DFT results

formula; symmetry; case; theory; result
(11-20) C40 vanadium disilicide surface; P6_222; 9.8 Å film; PBEsol; density of states N(E) averaged over approximately E_F ± 0.2 eV 0.715 states/eV per atom
(100) VRh surface; Cmmm; 8.6 Å film; HSE06; density of states N(E) averaged over approximately E_F ± 0.2 eV 0.652 states/eV per atom
(100) Pd7GaAs2 surface; I4/mmm; 5.9 Å film; r2SCAN+SOC; density of states N(E) averaged over approximately E_F ± 0.2 eV 0.390 states/eV per atom
AuAg4In; P3m1; (11-20) surface, 7.4 Å film; HSE06; density of states N(E) averaged over approximately E_F ± 0.2 eV 0.275 states/eV per atom
Ba6Pd2Zn; P-31m; (11-20) surface, 7.9 Å film; PBEsol; density of states N(E) averaged over approximately E_F ± 0.2 eV 0.908 states/eV per atom
MgScZnIn; F-43m; -; HISS; "density of states N(E) averaged over approximately E_F ± 0.2 eV 0.285 states/eV per atom; mean Fermi velocity ⟨v_F⟩ 7.064 10⁵ m/s"
(11-20) Ba2Ga3Si surface; P-6m2; 4.3 Å film; HSE06; density of states N(E) averaged over approximately E_F ± 0.2 eV 0.600 states/eV per atom
NaCl-type gallium telluride; -; -; SCAN; "density of states N(E) averaged over approximately E_F ± 0.2 eV 0.389 states/eV per atom; mean Fermi velocity ⟨v_F⟩ 11.79 10⁵ m/s"